Simulation summary

Calculations on C6H16Ag2Cl4N2 (P21/c) with r²SCAN+rVV10 yield a silver electric field gradient (Vzz) of 3.59 ×10²¹ V/m², a (Vxx − Vyy)/Vzz at the Ag site of 0.74, a nitrogen electric field gradient (Vzz) of -1.84 ×10²¹ V/m², a (Vxx − Vyy)/Vzz at the N site of 0.91, a magnitude of e²qQ/h at the N site of 0.910 MHz and a position of the highest-frequency peak in the nitrogen NQR spectrum of 0.888 MHz. With r²SCAN, we obtain for NaBeMnSe3 (Cmcm) a sodium electric field gradient (Vzz) of 0.37 ×10²¹ V/m², a (Vxx − Vyy)/Vzz at the Na site of 0.35, a magnitude of e²qQ/h at the Na site of 0.930 MHz, a position of the highest-frequency peak in the sodium NQR spectrum of 0.475 MHz, a beryllium electric field gradient (Vzz) of 0.08 ×10²¹ V/m² and a (Vxx − Vyy)/Vzz at the Be site of 0.70. With r²SCAN, we obtain for MnCo4Sn6 (Cm) a manganese electric field gradient (Vzz) of 3.28 ×10²¹ V/m², a (Vxx − Vyy)/Vzz at the Mn site of 0.24, a magnitude of e²qQ/h at the Mn site of 26.2 MHz and a position of the highest-frequency peak in the manganese NQR spectrum of 7.76 MHz. Calculations on BaLaCoNbO6 (P1) with r²SCAN+U yield a barium electric field gradient (Vzz) of -7.14 ×10²¹ V/m², a (Vxx − Vyy)/Vzz at the Ba site of 0.33, a magnitude of e²qQ/h at the Ba site of 40.7 MHz, a position of the highest-frequency peak in the barium NQR spectrum of 20.7 MHz, a lanthanum electric field gradient (Vzz) of -10.2 ×10²¹ V/m² and a (Vxx − Vyy)/Vzz at the La site of 0.22. With r²SCAN, we obtain for YSb3O9 (P21/m) an yttrium electric field gradient (Vzz) of -3.72 ×10²¹ V/m² and a (Vxx − Vyy)/Vzz at the Y site of 0.82. With r²SCAN, we obtain for ordered In0.5Ga1.5Sn (Cmmm) an indium electric field gradient (Vzz) of -1.43 ×10²¹ V/m², a (Vxx − Vyy)/Vzz at the In site of 0.07, a magnitude of e²qQ/h at the In site of 26.7 MHz, a position of the highest-frequency peak in the indium NQR spectrum of 4.45 MHz, a tin electric field gradient (Vzz) of -3.32 ×10²¹ V/m² and a (Vxx − Vyy)/Vzz at the Sn site of 0.09. With r²SCAN, we obtain for NaBa3RuO6 (R-3c) an oxygen electric field gradient (Vzz) of 6.29 ×10²¹ V/m², a (Vxx − Vyy)/Vzz at the O site of 0.10, a magnitude of e²qQ/h at the O site of 3.89 MHz and a position of the highest-frequency peak in the oxygen NQR spectrum of 1.17 MHz. Calculations on InSnP14 (Pnma) with r²SCAN yield an indium electric field gradient (Vzz) of -6.64 ×10²¹ V/m², a (Vxx − Vyy)/Vzz at the In site of 0.70, a magnitude of e²qQ/h at the In site of 124 MHz, a position of the highest-frequency peak in the indium NQR spectrum of 19.8 MHz, a tin electric field gradient (Vzz) of -18.6 ×10²¹ V/m² and a (Vxx − Vyy)/Vzz at the Sn site of 0.17. Calculations on ScZnGaSn (Pmmm) with r²SCAN yield a scandium electric field gradient (Vzz) of -0.74 ×10²¹ V/m², a (Vxx − Vyy)/Vzz at the Sc site of 0.64, a magnitude of e²qQ/h at the Sc site of 3.95 MHz, a position of the highest-frequency peak in the scandium NQR spectrum of 0.809 MHz, a zinc electric field gradient (Vzz) of 2.51 ×10²¹ V/m² and a (Vxx − Vyy)/Vzz at the Zn site of 0.10. Calculations on Sr2Ca3Au4 (P21/c) with r²SCAN yield a strontium electric field gradient (Vzz) of -1.64 ×10²¹ V/m², a (Vxx − Vyy)/Vzz at the Sr site of 0.82, a magnitude of e²qQ/h at the Sr site of 12.1 MHz and a position of the highest-frequency peak in the strontium NQR spectrum of 1.90 MHz. Calculations on Nb6FeNi (Pm-3) with r²SCAN yield a niobium electric field gradient (Vzz) of 13.2 ×10²¹ V/m², a (Vxx − Vyy)/Vzz at the Nb site of 0.23, a magnitude of e²qQ/h at the Nb site of 102 MHz, a position of the highest-frequency peak in the niobium NQR spectrum of 17.0 MHz, an iron electric field gradient (Vzz) of 0.00 ×10²¹ V/m² and a nickel electric field gradient (Vzz) of 0.00 ×10²¹ V/m². Calculations on Fr2NbI2Br4 (I4/mmm) with r²SCAN+rVV10 yield an iodine electric field gradient (Vzz) of 28.7 ×10²¹ V/m², a (Vxx − Vyy)/Vzz at the I site of 0.41, a magnitude of e²qQ/h at the I site of 477 MHz, a position of the highest-frequency peak in the iodine NQR spectrum of 139 MHz, a bromine electric field gradient (Vzz) of 18.1 ×10²¹ V/m² and a (Vxx − Vyy)/Vzz at the Br site of 0.55.